First-principles data

At the DFT (r2SCAN) level, the Cu impurity in Mo at T = 400 K shows a free energy of solute segregation to grain boundaries of -1.000 eV, a ΔE$_{seg}$ (deepest site) of -1.383 eV and a change in crystal volume due to one solute atom of -3.151 Å³. At the DFT (r2SCAN) level, the Na impurity in Mo at T = 550 K shows a free energy of solute segregation to grain boundaries of -1.030 eV, a ΔE$_{seg}$ (deepest site) of -1.190 eV and a change in crystal volume due to one solute atom of 1.361 Å³. According to DFT (r2SCAN), the Ga impurity in Ag at T = 900 K has a free energy of solute segregation to grain boundaries of -0.215 eV, a ΔE$_{seg}$ (deepest site) of -0.350 eV and a change in crystal volume due to one solute atom of -1.507 Å³. According to DFT (r2SCAN), the Rh impurity in Au at T = 550 K has a free energy of solute segregation to grain boundaries of -0.044 eV, a ΔE$_{seg}$ (deepest site) of 0.045 eV and a change in crystal volume due to one solute atom of -4.059 Å³. At the DFT (r2SCAN) level, the Fe impurity in Mo at T = 800 K shows a free energy of solute segregation to grain boundaries of -0.613 eV, a ΔE$_{seg}$ (deepest site) of -0.814 eV and a change in crystal volume due to one solute atom of -2.861 Å³. At the DFT (r2SCAN) level, Ag in Al at 450 K shows a free energy of solute segregation to grain boundaries of -0.223 eV, a ΔE$_{seg}$ (deepest site) of -0.273 eV and a change in crystal volume due to one solute atom of 1.893 Å³. According to DFT (r2SCAN), the Ag impurity in Co at T = 900 K has a free energy of solute segregation to grain boundaries of -0.722 eV, a ΔE$_{seg}$ (deepest site) of -1.227 eV and a change in crystal volume due to one solute atom of 6.202 Å³. At the DFT (r2SCAN) level, the Ca impurity in Ti at T = 500 K shows a free energy of solute segregation to grain boundaries of -0.333 eV, a ΔE$_{seg}$ (deepest site) of -0.435 eV and a change in crystal volume due to one solute atom of 11.233 Å³.